First-principles data

Crystal & Space group & Case & Functional & Remark & Result \\
\hline
Cu$_2$MgSiSe$_3$S & Cm & Li-on-Mg substitution (Li$_{\mathrm{Mg}}$) & r²SCAN with HSE06 band edges & - & charge-state transition level (0/1-) referenced to the VBM 0.14 eV; charge-state transition level (0/1-) under the CBM 2.08 eV \\
Sr$_4$Fe$_4$O$_{11}$ & Cmmm & neutral Fe monovacancy (V$_{\mathrm{Fe}}$), Wyckoff site 4h, x = 0.25, y = 0, z = 0.5, iron-rich growth & r²SCAN+U & - & total moment difference (final − initial) 6 μB \\
BaCrO4 & Pnma & (210) surface, ending in O over O and BaCrO2, from the bulk band edges & HSE06 & - & E$_{vac}$ − E$_{CBM}$ 4.35 eV \\
Nd2Ta2O7Cl2 & C2/m & (40-1) surface, ending in Cl over O & r2SCAN & - & specific surface energy 0.86 J/m2 \\
rhombohedral BaTiO$_3$ & R3m & F-on-O substitution (F$_{\mathrm{O}}$) & HSE06 & further charges may be stable & emission FWHM at 300 K for hole capture in charge state 0 0.72 eV \\
Ag$_3$NbSe$_2$S$_2$ & Cmm2 & F-on-S substitution (F$_{\mathrm{S}}$), growth conditions giving the lowest defect formation energy & r²SCAN+rVV10 with HSE06 band edges & - & E$_{form}$ (E$_F$ at midgap) 2.32 eV \\
BaNi4O8 & R-3m & (0001) surface, ending in half a plane of Ba over 4 O, from the bulk band edges & r2SCAN & - & ionization energy 2.06 eV \\
SrBi$_6$O$_4$(PO$_4$)$_4$ & P-1 & Bi monovacancy (V$_{\mathrm{Bi}}$), Wyckoff site 2i, x = 0.33, y = 0.13, z = 0.51 & r²SCAN with HSE06 band edges & further charges may be stable & charge-state transition level (2+/1+) referenced to the VBM 0.57 eV; charge-state transition level (2+/1+) under the CBM 4.37 eV; charge-state transition level (1+/3-) referenced to the VBM 1.40 eV; charge-state transition level (1+/3-) under the CBM 3.53 eV \\
K(IF$_5$)$_2$(HF$_2$) & I4/mcm & neutral F monovacancy (V$_{\mathrm{F}}$), Wyckoff site 8h, x = 0.29, y = 0.79, z = 0, fluorine-rich growth & r2SCAN & - & unrelaxed E$_{form}$ 3.47 eV; total moment difference (final − initial) 1 μB \\
LaZn2 & Imma & (101) surface, ending in half a plane of Zn over La and, on the other side, ending in half a plane of Zn over 2 Zn & r2SCAN & - & averaged surface energy E$_{surf}$ 1.18 J/m2; azimuthally averaged mean surface stress (tensile > 0) 0.3 N/m \\
TlPbAsF$_6$ & P3 & - & r²SCAN+rVV10 & - & rigid-layer exfoliation energy 104.2 meV/Å²; bulk interlayer spacing 3.90 angstrom; shortest interlayer contact distance d$_{min}$ 2.47 angstrom \\
fluorite-type SrF$_2$ & - & Frenkel pair of F & RPA+ on HSE06's orbitals & - & E$_f$ (infinitely separated, fully charged defects) 2.36 eV \\
(10-10)-oriented Nd$_3$FeGaSe$_7$ surface & P6$_3$ & outermost layer a half layer of Fe, subsurface Se, Se, Se, Nd, Nd, Se, GaSe, Nd, Se, Se, Se, Se, Nd, GaSe, Se, Nd, Nd, Se, Se, Se, 2 Fe and Se, from the bulk band edges & r2SCAN & 4f levels left out & ionization energy 5.06 eV \\
(112)-oriented YAu$_2$GaAl surface & P4/nmm & outermost layer AuGa, subsurface Y$_2$Au$_2$Al$_2$ & r2SCAN & - & half the trace of the surface stress tensor (tensile positive) 1.3 N/m \\
GaVO$_4$ & Cmcm & Ga self-interstitial (Ga$_{\mathrm{i}}$) & r²SCAN with HSE06 band edges & - & charge-state transition level (3+/2+) referenced to the VBM 1.53 eV; charge-state transition level (3+/2+) under the CBM 3.24 eV; charge-state transition level (2+/1+) referenced to the VBM 3.04 eV; charge-state transition level (2+/1+) under the CBM 1.72 eV; charge-state transition level (1+/0) referenced to the VBM 3.77 eV; charge-state transition level (1+/0) under the CBM 1.00 eV \\
K$_3$Na$_2$SnP$_3$ & Cmce & - & r²SCAN+rVV10 with HSE06 band edges & - & p-type Fermi-level pinning energy relative to the valence band maximum 0.16 eV; E$_C$ − E$_F$ at the n-type dopability limit -0.17 eV \\